DFT results

According to r²SCAN+rVV10, ilmenite-type CaSnO3 (stress-free, space group R-3) (remark: not checked against measurements; the ilmenite-type cell's phonons weren't tested) has a length of the shortest cell axis of 5.493 Å, a median cell edge length of 5.493 Å, a longest unit-cell edge of 15.215 Å, a cell volume divided by the number of formula units of 66.26 Å³ and a maximum atomic displacement from ideal positions of 0.08 Å.
According to r²SCAN-D4//ωB97X-D3(BJ), the gas-phase dissociative ionization e⁻ + RhMe2 → RhMe⁺ + CH3 + 2 e⁻ (remark: not checked against measurements) has a thermochemical threshold at 0 K of 10.34 eV.
According to transition-state theory on ωB97M-V//PBE0-D3(BJ), the gas-phase reaction B(OEt)3 → B(OH)(OEt)2 + C2H4 (remark: not checked against measurements) has a log10(k∞/s⁻¹) at 200 °C of -16.4, a log10(k∞/s⁻¹) at 300 °C of -11.0 and a log10(k∞/s⁻¹) at 400 °C of -7.3.
At the ωB97X-D3(BJ) level, the gas-phase formation of W(NH₂NH)Cl₄ and HCl from WCl₅ and N₂H₄ by protonolysis shows a length of the newly formed W–N bond in the first product of 1.98 Å, a W–N Mayer bond order in the first product (new bond) of 1.58, a charge on W in the first product from Hirshfeld population analysis of 0.51 e, a length of the newly formed H–Cl bond in the second product of 1.28 Å and a Mayer's bond order for the new hydrogen-chlorine bond in the second-listed product of 0.99.